Calculated properties

Formula, Space group, Case, Functional, Remark, Result
oxygen vacancy near the a-HfO2/a-In3GaZn2O8 interface, -, "2.9 Å into the amorphous In3GaZn2O8 from interface 1, total charge 0, reaction: the O vacancy + H2 → 2 H on its cations", r²SCAN, one path at one site in one model; not checked against measurements, energy of the transition state relative to the neutral site alone and H2 in the gas 2.06 eV; energy of the final state relative to the neutral site alone and H2 in the gas 0.90 eV
α-cristobalite SiO2(101) surface with 4.9 single silanol groups per nm², -, "surface O atom (bonded to Si, and to Al of the adsorbate; 0.3 Å below the adsorbate-free surface's top heavy atom) beside the adsorbed product of the step O-AlMe(OiPr)* + O3 → O-Al(OiPr)(OOOMe)* (earlier: AlMe2(OiPr) monomer binds at O-H and loses Me as CH4), adsorbed at a surface density of 0.61 × 10¹⁴ per cm²", HSE06 ΔSCF on r2SCAN+rVV10 geometries, "its lab check passed, but had no case like this; the product may have lower forms", "core-level O 1s binding energy (from the vacuum level of the adsorbate-free surface, calibrated to one measured line) 537.11 eV; core-level O 1s binding-energy shift (relative to the substrate's own line) -0.84 eV"
zinc-blende GeSi, F-43m, F on Ge's site, HSE, "unreliable, as a larger cell changes the relaxation energy greatly", mean phonon energy (electron capture at charge 0) 25 meV
gaseous FeI2(CO)2, -, name: dicarbonyldiiodoiron, binary-encounter-Bethe (BEB) theory on Hartree-Fock orbitals with an ωB97M-V threshold, not checked against measurements; its ionization threshold is unsure; Hartree-Fock's electronic state may differ from DFT's; a ground state's spin is unsure, "electron-impact ionization rate coefficient (Maxwellian electrons, kT = 2 eV) 9.3e-16 m³/s; electron-impact ionization rate coefficient (Maxwellian electrons, kT = 3 eV) 6.4e-15 m³/s; electron-impact ionization rate coefficient (Maxwellian electrons, kT = 5 eV) 3.4e-14 m³/s; electron-impact ionization rate coefficient (Maxwellian electrons, kT = 10 eV) 1.5e-13 m³/s"
rutile TiO2 supercell (16 formula units) containing 1 oxygen vacancy and 2 Al substituting for Ti, -, "most stable configuration found, (101)-oriented film pseudomorphic on SnO2, P1 symmetry", DFT-LDA, not checked against measurements; the rutile cell can't hold a distortion that may lower it; for one orientation of the dopants, strain energy relative to the stress-free cell 139.4 meV per formula unit; mean in-plane stress (positive if tensile) 12.6 GPa; strain imposed on the film's plane through the basal lattice constant (positive if tensile) 4.15 %; strain imposed on the film's plane through lattice constant c (positive if tensile) 9.60 %
Mo2TaB2, "P4/mbm, tetragonal", r2SCAN-relaxed structure, HSE, -, "product ρλ of resistivity and mean free path (constant mean free path, along a) 10.8 ×10⁻¹⁶ Ω m²; product ρλ of resistivity and mean free path (constant mean free path, along c) 10.3 ×10⁻¹⁶ Ω m²; product ρλ of resistivity and mean free path (constant mean free path, from the conductivity's mean over directions) 10.6 ×10⁻¹⁶ Ω m²"
low-density amorphous InGaZnO4 (4.75 g/cm³), -, "In atom (bonded to 5 O; to 6 O without the defect; 2.68 Å from the defect) at an O vacancy (charge +2; the missing O was bonded to 2 In, 1 Ga and 1 Zn; nearest metals Ga at 2.1 Å, In at 2.2 Å, In at 2.7 Å, Zn at 2.9 Å and Ga at 3.1 Å)", r²SCAN, "not checked against measurements; a learned potential made the glass; includes a lasting rearrangement of the glass; without the cell's charged background, about 0.2 eV higher per unit of positive charge; with the core hole its sign may differ", initial-state In 1s binding-energy shift (relative to its element's mean in the defect-free film) 0.57 eV; initial-state In 1s binding-energy shift (relative to the same atom without the defect) 0.74 eV
"β-Si3N4 (0001) surface with NH2 and NH densities of 6.0 and 6.0 nm⁻², respectively", -, "reaction N-H* + N-HfCl3* → (N)2HfCl2* + HCl (later ligand exchange; following N-H* + HfCl4 → N-HfCl3* + HCl; the grafted Hf is bonded to one N and three NH2 of the surface), 1.50 nm² simulation cell", ωB97M-V//r2SCAN+rVV10, r2SCAN+rVV10 missed its lab check on barriers, "activation barrier 1.26 eV; reverse barrier (from the adsorbed products) 0.07 eV; overall barrier (largest rise from any state to a later one, desorption included) 1.56 eV"